1. SiN:H (amorphous, H content 20 at.%, model Si44N62H26), one N2 molecule, at one cell's lowest site, centred 2.1 Å from the nearest atom of the undisturbed glass, closest contact N to H 1.99 Å: r²SCAN on r²SCAN+rVV10 geometries (remark: not checked against measurements; the glass is a bond-switching model; for the intact gas, which may also react with the glass) insertion energy (from the gas phase, negative when bound) 0.60 eV
2. SiHMe3 adsorbed on Si(100)-(2×1), with one F on each dimer atom, coverage 0.85 per nm², intact: r²SCAN+rVV10 (remark: not checked against measurements; at best metastable, as a reacted form is lower in r2SCAN+rVV10) ΔE_ads (negative means binding) -0.44 eV
3. the gas-phase ion-pair formation e⁻ + TeO2F → TeOF⁺ + O⁻ + e⁻: PBE0-D3(BJ)//ωB97X-D3(BJ) (remark: not checked against measurements) thermodynamic threshold energy at 0 K 10.62 eV
4. bare Ru(0001), reaction Ru(EtCp)(NC4H4) → C11H12NRu* + H* (by C-H scission; Ru(EtCp)(NC4H4) = (ethylcyclopentadienyl)(pyrrolyl)ruthenium), 1.01 nm² cell, gas at 10 Pa: transition-state theory on rev-vdW-DF2//r²SCAN+rVV10 (remark: this method missed its lab check on sticking probabilities; assumes that the H is carried off; crowded by its periodic images; the adsorbed molecule has a nearly broken bond; with estimated vibrations) log10 of the net rate per site in s⁻¹ at 150 °C, ignoring competing reactions 4.1, log10 of the net rate per site in s⁻¹ at 250 °C, ignoring competing reactions 4.2, log10 of the net rate per site in s⁻¹ at 350 °C, ignoring competing reactions 4.1, log10 of the net rate per site in s⁻¹ at 450 °C, ignoring competing reactions 4.1
5. iridium (211) substrate carrying an adsorbed layer of atomic nitrogen, 1.09 nm² cell: RPBE//rev-vdW-DF2 (remark: the surface itself rearranges; at best metastable in rev-vdW-DF2) average formation energy per adsorbate with respect to N2 gas, 19.2 adsorbates/nm² 1.35 eV
6. Te-doped anatase TiO2 (1 Te replacing Ti per 8 f.u.), stress-free, space group Cm, the ideal anatase cell's axes a ≤ b: DFT (PBEsol) (remark: not checked against measurements) lattice parameter along the a axis 3.815 Å, b 3.825 Å, length of lattice vector c 9.753 Å, V/Z 35.56 Å3, largest deviation of α, β or γ from 90° 1.5 °
7. NH2/NH-terminated amorphous Si3N4 (4.3 NH2/nm², 4.3 NH/nm²), reaction [C5H9O2]* + Mo(CO)6 → [C5H9O2]Mo(CO)5* + CO at a full inhibitor layer of pivalic acid (bound by tBuCOOH + NH2* → C5H9O2* + NH3; 3.4 per nm²), less one molecule per cell,, 1.16 nm² cell: HSE06-D3(BJ)//r²SCAN+rVV10 (remark: not checked against measurements; its edge-sharing tetrahedra may be unusually reactive; one patch of a glass that a learned potential made; the slab has a lower form) transition-state energy relative to the separated reactants 0.77 eV, activation barrier from the adsorbed state 1.43 eV, adsorbed-product state energy with respect to the isolated reactants 0.35 eV, ΔE, separated reactants → separated products 0.37 eV
8. nonpolar o-phase (Pbcn) Hf0.5Zr0.5O2 (001) film with 5 layers of metal ions and vacuum on both sides, indexed on a 5.0 × 5.7 × 5.2 Å cell, Hf and Zr in alternate planes, bare: r²SCAN+rVV10 (remark: not checked against measurements) in-plane surface stress τ in the direction of the 4.95 Å cell vector (positive in tension) 1.29 N/m, surface stress τ transverse to the 4.95 Å unit-cell edge (τ > 0 tensile) -1.58 N/m, surface shear stress magnitude along the 4.95 Å cell vector 0.00 N/m
9. gas-phase reaction SiH(NMe2)3 → Si(NMe2)3 + H: a collision-limit estimate on ωB97M-V//PBE0-D3(BJ) (remark: not checked against measurements) upper bound on log10(k∞/s⁻¹) at 200 °C -26.8, upper bound on log10(k∞/s⁻¹) at 300 °C -19.1, upper bound on log10(k∞/s⁻¹) at 400 °C -13.6
10. zinc and hafnium co-doped GaN, rocksalt phase, at 16.7% and 16.7% of the cation sites, respectively, stress-free, one quasi-random Ga32Zn8Hf8N48 cell: DFT-LDA (remark: the same calculation in r2SCAN+rVV10 missed its lab check) energy difference from the wurtzite phase, E − E_wurtzite 508.1 meV per formula unit
11. gaseous HfCp2(OH)2⁻, doublet, anion of: bis(cyclopentadienyl)dihydroxohafnium: ωB97X-D3(BJ) (remark: more diffuse functions might bind the anion more; the ion is at best metastable) highest Hirshfeld fragment spin population among the hydroxido ligands 0.04
12. alpha-Al2O3, Fe_{i}, charge +1, spin 3/2, about Ci symmetry, nucleus: Al with 6 O at 1.84 to 1.98 Å, 3.68 Å from the atom with the most spin, mean of 2 alike: PBEsol on HSE06 geometries (remark: the isotropic part lacks core polarization) isotropic hyperfine parameter a for ²⁷Al 3.94 MHz, ²⁷Al anisotropic hyperfine constant b (A∥ = a + 2b) 0.56 MHz
13. a-InGaZnO4 (cooling rate 3 K/ps), O atom (bonded to 1 In, 1 Ga and 1 Zn at 1.82 to 2.05 Å), defect-free, quenched sample 8: LAK on r²SCAN geometries (remark: such values missed their lab check; a learned potential made the glass) ¹⁷O NMR quadrupolar coupling parameter C_Q 5.23 MHz
14. Mn(CO)4(NO)(s), molecular crystal, space group C2/c, 2 formula units per primitive cell: rev-vdW-DF2 (remark: this method missed its lab check on differences between like compounds; probably too high, as the crystal has no thermal expansion or disorder; the crystal's bond lengths may be wrong, to judge by measurements) subl. entropy (298 K, 1 bar) 191 J/(mol K)
15. isolated Ru⁰–W⁰ atom pair, lowest electronic state found, spin-unrestricted: scalar-relativistic r²SCAN net number of unpaired electrons at 1.2 Å 2, net number of unpaired electrons at 1.3 Å 2, net number of unpaired electrons at 1.4 Å 2, net number of unpaired electrons at 1.5 Å 2, net number of unpaired electrons at 1.6 Å 2, net number of unpaired electrons at 1.8 Å 2
16. cubic CaF2 [#225], F_{i}, charge -1, atom: Ca with 9 F at 2.34 to 2.59 Å, 2.6 Å from the defect: PBEsol ΔSCF on r²SCAN geometries (remark: such values missed their lab check, which had only other elements) Ca 2p binding energy shift with respect to the pristine bulk -0.44 eV
17. hexagonal ZnO [#186], Sc_Zn at the (0001) I1 stacking fault, charge +1: DFT (r2SCAN) (remark: not checked against measurements) dopant segregation energy at the site closest to the fault plane, taken from the side of the polar fault with the lower dopant energy, negative values meaning segregation is favored 0.018 eV, minimum segregation energy over sites near the planar fault, for the side of the polar fault on which the defect has the lower energy, negative if bound to the fault 0.002 eV
18. AlMe3 adsorbed on hydroxylated monoclinic HfO2(-111), with 2.3 terminal OH, 2.3 bridging OH and 2.3 H2O per nm², coverage 0.76 per nm², intact: RPA+rSE@PBEsol//r²SCAN+rVV10 (remark: not checked against measurements; counts from the monomer, though the vapour can be largely dimers; a bond of the surface opens) ΔE_ads (negative means binding) -1.54 eV
19. gas-phase reaction SiH3(NSi2H6) + H2O → SiH3(OH) + disilazane, NSi2H6: disilylamido: transition-state theory on ωB97M-V//PBE0-D3(BJ) (remark: not checked against measurements; the barrier from the reactants' complex may be much higher) log10 of the reaction frequency per molecule (s⁻¹) in 100 Pa of co-reactant at 200 °C -9.6, log10 of the reaction frequency per molecule (s⁻¹) in 100 Pa of co-reactant at 300 °C -7.4, log10 of the reaction frequency per molecule (s⁻¹) in 100 Pa of co-reactant at 400 °C -5.9
20. aqueous conversion of [Hf(H2O)8]⁴⁺ (square antiprismatic, singlet) to [Hf(H2O)9]⁴⁺ (tricapped trigonal prismatic, singlet), balanced by liquid water: PBE0-D3(BJ)/SMD//B3LYP-D4 with no outer waters (remark: not checked against measurements) standard Gibbs energy change at 25 °C 31.4 kJ/mol
21. gaseous HfF4(NHMe2), name: (dimethylamine)tetrafluorohafnium: ωB97X-D3(BJ) zero-point energy 2.834 eV
22. transition state in the aqueous cleavage of the Si-Si bond of SiH(SiH3)(OH)-SiH3 (a cluster model of silicon) by H3PO4, 3 further explicit waters, etchant at 1 mol/L, direct path with no adduct; at this point: Si-O forms, Si-Si breaks and 2 H transfers: B3LYP-D4/C-PCM Si–Si distance to the leaving group 3.457 Å, magnitude of the unstable-mode frequency 60 cm^-1, Si-O distance (forming bond) 1.695 Å, angle between the forming bond and the leaving-group bond 170 °
23. β-Ga2O3 [C2/m], N on O's site, on the O site with 4 Ga neighbours at a mean 2.01 Å, net spin 1 μB at charge 0 and 0 μB at charge -1, in a metastable form at charge 0: r²SCAN + one-dimensional multiphonon theory with HSE06 coupling (remark: the host also self-traps holes; from an extrapolated curve; near or past the s-wave limit, so it only shows fast capture; such values missed their lab check badly, and real capture can be far faster) hole capture cross-section σp at 300 K via direct multiphonon emission, defect charge q = -1 before capture 4.7e-13 cm²
24. amorphous multicomponent oxide with In, Ga and Zn cations in a mole ratio of 2:2:1, O atom (bonded to 1 In and 2 Ga; 3.00 Å from the defect) at interstitial H (charge -1; as H on metal; nearest metals In at 1.9 Å, In at 2.0 Å, Ga at 2.8 Å, Ga at 3.0 Å and In at 3.3 Å): HSE06 on r²SCAN geometries (remark: such values missed their lab check; a learned potential made the glass; usually not the lowest form at this charge) ¹⁷O NMR quadrupolar coupling parameter C_Q 5.32 MHz